DFT results

NiB12H12 [C2/c] | r²SCAN+rVV10 (remark: elastically unstable) | mass per unit volume 1.44 g/cm³
Sc4Ru3Ag [R-3m] | r2SCAN | Sc 3d PDOS at EF (states/eV/Sc atom) 0.34 | Ru 4d PDOS at EF (states/eV/Ru atom) 0.29 | Ag 4d PDOS at EF (states/eV/Ag atom) 0.050